| Formula | Space group | System | Functional | Remark | Result | lab value |
|---|---|---|---|---|---|---|
| Pt4Ni2Ge3 | Amm2 | - | optB88-vdW | doubtful | density of states within about 0.2 eV of the Fermi energy 0.265 states/eV per atom | - |
| KLiNb2O6 (potassium lithium niobium oxide) | R3m, rhombohedral | (0001)-plane biaxial strain: -0.8% | PBEsol | doubtful | directionally averaged hole effective mass (harmonic mean) 2.043 m₀ | - |
| intermetallic In3Sn | Cmmm, orthorhombic | - | r²SCAN | without LO-TO splitting | highest optical phonon frequency at Γ 109 cm-1 | - |
| Li2NbBiO6 (lithium niobium bismuth oxide) | R3, rhombohedral | - | MACE-MPA-0 (machine-learned potential) | - | atomic volume 12.4 Å³ per atom | - |
| MgZnCl4 (magnesium zinc chloride) | C2/m, monoclinic | (100)-plane biaxial strain: -0.8% | PBE+D3(BJ) | - | maximum first-shell bond length around chlorine 2.494 angstrom; out-of-plane strain ε⊥ for the (100) orientation 0.511 % | - |
| intermetallic Ru3CoNi4 | P2/m, monoclinic | - | PBEsol | - | density of states within about 0.2 eV of the Fermi energy 1.460 states/eV per atom; electron spin polarization in an energy window around EF -22.80 %; largest atomic spin magnetic moment 1.698 μ_B | - |
| RuTiZrSr3O9 | P3m1, trigonal | uniaxial strain ∥ [0001]: -0.8% | HSE06 | doubtful: the run may have ended in a false, metastable or unconverged electronic or spin state | calculated E_gap 0.00 eV | - |
| Cd2PbSe3 (cadmium lead selenide) | I-4m2, tetragonal | - | PBE | doubtful | directionally averaged hole effective mass (harmonic mean) 1.062 m₀ | - |
| wurtzite AlN | P63mc | +2.4% uniaxial strain along [11-20] | PBEsol | - | static relative permittivity 8.8 | unstrained AlN (wurtzite, P63mc): static permittivity = 9 (at 1 MHz) |
| TiWSi4 (titanium tungsten silicide) | F222, orthorhombic | - | MACE-MPA-0 (machine-learned potential) | - | atomic volume 13.7 Å³ per atom | - |
| TiMoAl2 | P4/mmm | - | BLYP | - | density of states within about 0.2 eV of the Fermi energy 0.796 states/eV per atom | - |
| PbZrO3 | Amm2 | +3% biaxial strain in the (001) plane, other dimensions held | PBEsol | - | mean NN distance 2.113 angstrom; shortest Zr–X distance (X in the first shell) 2.034 angstrom; maximum first-shell bond length around zirconium 2.249 angstrom | - |
| Hf3Se5Te | - | sheet | PW91 | - | electron affinity 4.98 eV | - |
| KPdIn | F-43m | - | PBE | - | density of states within about 0.2 eV of the Fermi energy 0.531 states/eV per atom; avg. Fermi velocity vF 4.929 10⁵ m/s | - |
| Hf5Zr3N8 (hafnium zirconium nitride) | Cm, monoclinic | - | PBEsol | - | density of states within about 0.4 eV of the Fermi energy 0.304 states/eV per atom | - |
| Ti4AlSi3 | Pm | - | MACE-MPA-0 (machine-learned potential) | - | atomic volume 15.1 Å³ per atom | - |